Calculations on a wurtzite CdS(10-10) slab (7.2 Å thick film) with SevenNet-l3i5+D3(BJ) (machine-learned potential) yield a specific surface energy of 0.48 J/m².